First-principles data

| Formula | Symmetry | Functional | Remark | Magnetic moment [μ_B/atom] | observed |
|---|---|---|---|---|---|
| MnCoSi4 | P4/mmm | r2SCAN meta-GGA | - | 0.0 | - |
| Cd2PoTe | I-42d | r2SCAN+rVV10 | - | 0.0 | - |
| orthorhombic AlIrTi | Pnma | DFT (PBE) | - | 0.0 | - |
| trigonal La2TeBr2 | P-3m1 | r2SCAN+rVV10 | - | 0.0 | - |
| hexagonal KAs4O6N3 | P6/mmm | r2SCAN+rVV10 | - | 0.0 | - |
| monoclinic Rb2Ca2O13 | Pm | r2SCAN meta-GGA | - | 0.0 | - |
| Li5(CN2)N | P-6m2 | r2SCAN meta-GGA | - | 0.0 | - |
| SrAlPbH | P3m1 | r2SCANh | - | 0.0 | - |
| cubic MnNiF6 | Pn-3 | r2SCAN+U | - | 0.6 | MnNiF6 (phase not stated): saturation moment per atom 0.569 μB (4.2 K) |
| HfTi2N3Cl3 | Pmmn | r2SCAN meta-GGA | - | 0.0 | - |
| hexagonal KRb2P | P63/mmc | LAK | - | 0.0 | - |
| orthorhombic Li3B5O9 | P212121 | r2SCAN meta-GGA | - | 0.0 | - |
| hexagonal AlAuZr | P63/mmc | r2SCAN meta-GGA | - | 0.0 | - |
| wolframite TaInO4 | P2/c | r2SCAN+rVV10 | - | 0.0 | - |
| hexagonal Mo3Tl3SbSe3 | P63/m | r2SCAN meta-GGA | - | 0.0 | - |
| monoclinic Ag4Cl5F3 | Pm | r2SCAN meta-GGA | the magnetic order is undecided | 0.3 | - |
| tetragonal NiSi3P4 | I-42m | r2SCAN meta-GGA | - | 0.0 | - |
| ScMgGe | P4/nmm | r2SCAN meta-GGA | - | 0.3 | - |
| InTaF6 | Fm-3m | HSE06 hybrid DFT | - | 0.0 | - |
| monoclinic Sn7Cu2Ca6 | C2/m | DFT (PBE) | - | 0.0 | - |
| monoclinic K2Cs2P2O7 | Cm | r2SCAN meta-GGA | - | 0.0 | - |
| orthorhombic MnSr4O5 | Pmmm | r2SCAN meta-GGA | the magnetic order is undecided | 0.0 | - |
| cubic ZrGd3As4 | Pm-3m | r2SCAN meta-GGA | - | 0.0 | - |
| trigonal VKF6 | P-31c | r2SCAN meta-GGA | - | 0.0 | - |
| AlSiSe | R-3m | r2SCAN+rVV10 | - | 0.0 | - |
| Li4BeO3 | C2221 | DFT (PBE) | - | 0.0 | - |
| monoclinic InCsTe2 | C2/c | r2SCAN+rVV10 | - | 0.0 | - |
| Ba2LaRuO6 | C2/m | r2SCAN meta-GGA | - | 0.0 | - |
| orthorhombic Co5Fe4Ge3 | Pmmm | r2SCAN meta-GGA | - | 1.4 | - |
| Hf2ZrN4 | R-3m | DFT (PBE) | - | 0.0 | - |
| hexagonal Sr2Li2BN3 | P-6m2 | r2SCAN meta-GGA | - | 0.0 | - |
| MgCdTe2 | I-42d | r2SCAN+rVV10 | - | 0.0 | - |